Calculated properties

We ran r2SCAN on the 193Ir Mössbauer spectrum of MoIrGa (I4mm) and found that its quadrupole splitting ΔEQ of Ir is 0.81 mm/s, its principal EFG component Vzz at the Ir site is 5.25 ×10²¹ V/m² and its asymmetry parameter of the electric field gradient at Ir is 0.00.
When gold-197 Mössbauer spectra of NiAuO2 (P6_3/mmc) is calculated with r2SCAN, the quadrupole splitting ΔEQ of Au is -2.87 mm/s, the principal EFG component Vzz at the Au site is -27.1 ×10²¹ V/m² and the asymmetry parameter of the electric field gradient at Au is 0.00.
We ran r2SCAN on iridium-193 Mössbauer spectra of Zr4Rh3Ir (I4/mmm) and found that its quadrupole splitting ΔEQ of Ir is 0.25 mm/s, its principal EFG component Vzz at the Ir site is 1.62 ×10²¹ V/m² and its asymmetry parameter of the electric field gradient at Ir is 0.00.
We ran r²SCAN+rVV10 on the 197Au Mössbauer spectrum of AuAlS2 (Pccm) and found that its quadrupole splitting ΔEQ of Au is -4.79 mm/s, its principal EFG component Vzz at the Au site is -44.2 ×10²¹ V/m² and its asymmetry parameter of the electric field gradient at Au is 0.36.
We ran r2SCAN on iridium-193 Mössbauer spectra of IrPd2Pt9 (P4/mmm) and found that its quadrupole splitting ΔEQ of Ir is 0.35 mm/s, its principal EFG component Vzz at the Ir site is 2.25 ×10²¹ V/m² and its asymmetry parameter of the electric field gradient at Ir is 0.00.
When gold-197 Mössbauer spectra of Sc2AuAl3 (Pmm2) is calculated with r2SCAN, the quadrupole splitting ΔEQ of Au is 3.61 mm/s, the principal EFG component Vzz at the Au site is 33.8 ×10²¹ V/m² and the asymmetry parameter of the electric field gradient at Au is 0.21.
We ran r2SCAN on gold-197 Mössbauer spectra of HfIrAu (I4mm) and found that its quadrupole splitting ΔEQ of Au is -2.42 mm/s, its principal EFG component Vzz at the Au site is -22.8 ×10²¹ V/m² and its asymmetry parameter of the electric field gradient at Au is 0.00.
When iridium-193 Mössbauer spectra of CaIrGa6 (P4/mmm) is calculated with r2SCAN, the quadrupole splitting ΔEQ of Ir is 0.15 mm/s.
We ran r2SCAN on the 197Au Mössbauer spectrum of Pd5AuGa6 (Cmmm) and found that its quadrupole splitting ΔEQ of Au is 0.25 mm/s, its principal EFG component Vzz at the Au site is 2.29 ×10²¹ V/m² and its asymmetry parameter of the electric field gradient at Au is 0.39.
When gold-197 Mössbauer spectra of Ag14AuAl (Amm2) is calculated with r2SCAN, the quadrupole splitting ΔEQ of Au is -0.39 mm/s, the principal EFG component Vzz at the Au site is -3.65 ×10²¹ V/m² and the asymmetry parameter of the electric field gradient at Au is 0.03.
We ran r²SCAN+rVV10 on gold-197 Mössbauer spectra of C9H21AuBr5P (Cc) and found that its quadrupole splitting ΔEQ of Au is 1.73 mm/s, its principal EFG component Vzz at the Au site is 16.3 ×10²¹ V/m² and its asymmetry parameter of the electric field gradient at Au is 0.12.
When gold-197 Mössbauer spectra of SrAu(SeO3)2 (C2/c) is calculated with r2SCAN, the quadrupole splitting ΔEQ of Au is 2.38 mm/s, the principal EFG component Vzz at the Au site is 21.9 ×10²¹ V/m² and the asymmetry parameter of the electric field gradient at Au is 0.39.
When gold-197 Mössbauer spectra of AuV2Te6 (C2/m) is calculated with r²SCAN+rVV10, the quadrupole splitting ΔEQ of Au is -3.61 mm/s, the principal EFG component Vzz at the Au site is -34.0 ×10²¹ V/m² and the asymmetry parameter of the electric field gradient at Au is 0.06.
When the 197Au Mössbauer spectrum of LaAu2In (P63/mmc) is calculated with r2SCAN, the quadrupole splitting ΔEQ of Au is 0.11 mm/s, the principal EFG component Vzz at the Au site is 1.05 ×10²¹ V/m² and the asymmetry parameter of the electric field gradient at Au is 0.00.
We ran r2SCAN on iridium-193 Mössbauer spectra of Y3Ir2Sn4 (C2/m) and found that its quadrupole splitting ΔEQ of Ir is 2.06 mm/s, its principal EFG component Vzz at the Ir site is 12.5 ×10²¹ V/m² and its asymmetry parameter of the electric field gradient at Ir is 0.65.
We ran r2SCAN on iridium-193 Mössbauer spectra of Y3IrAl3GeSi (P-6) and found that its quadrupole splitting ΔEQ of Ir is 0.20 mm/s, its principal EFG component Vzz at the Ir site is 1.32 ×10²¹ V/m² and its asymmetry parameter of the electric field gradient at Ir is 0.00.
When gold-197 Mössbauer spectra of V2AuN (R-3m) is calculated with r2SCAN, the quadrupole splitting ΔEQ of Au is -1.92 mm/s, the principal EFG component Vzz at the Au site is -18.1 ×10²¹ V/m² and the asymmetry parameter of the electric field gradient at Au is 0.00.
When iridium-193 Mössbauer spectra of YZr2Ir2In3 (Amm2) is calculated with r2SCAN, the quadrupole splitting ΔEQ of Ir is 4.40 mm/s, the principal EFG component Vzz at the Ir site is 28.5 ×10²¹ V/m² and the asymmetry parameter of the electric field gradient at Ir is 0.13.
We ran r2SCAN on gold-197 Mössbauer spectra of Ca5AuZn4 (P4/mmm) and found that its quadrupole splitting ΔEQ of Au is -0.54 mm/s, its principal EFG component Vzz at the Au site is -5.13 ×10²¹ V/m² and its asymmetry parameter of the electric field gradient at Au is 0.00.
We ran r2SCAN on gold-197 Mössbauer spectra of Sr2Rh3AuSn4 (P-4m2) and found that its quadrupole splitting ΔEQ of Au is 1.39 mm/s, its principal EFG component Vzz at the Au site is 13.1 ×10²¹ V/m² and its asymmetry parameter of the electric field gradient at Au is 0.00.
We ran r2SCAN on the 197Au Mössbauer spectrum of Y2AuZn7 (P-4m2) and found that its quadrupole splitting ΔEQ of Au is -1.52 mm/s, its principal EFG component Vzz at the Au site is -14.3 ×10²¹ V/m² and its asymmetry parameter of the electric field gradient at Au is 0.00.
When gold-197 Mössbauer spectra of HfZr2IrAu2In3 (Amm2) is calculated with r2SCAN, the quadrupole splitting ΔEQ of Au is -0.30 mm/s, the principal EFG component Vzz at the Au site is -2.67 ×10²¹ V/m² and the asymmetry parameter of the electric field gradient at Au is 0.65.
We ran r2SCAN on gold-197 Mössbauer spectra of LiAuO2 (I4_122) and found that its quadrupole splitting ΔEQ of Au is 2.78 mm/s, its principal EFG component Vzz at the Au site is 25.5 ×10²¹ V/m² and its asymmetry parameter of the electric field gradient at Au is 0.40.
We ran r2SCAN on gold-197 Mössbauer spectra of Rh3Au2In8 (Cmmm) and found that its quadrupole splitting ΔEQ of Au is 0.33 mm/s, its principal EFG component Vzz at the Au site is 3.10 ×10²¹ V/m² and its asymmetry parameter of the electric field gradient at Au is 0.01.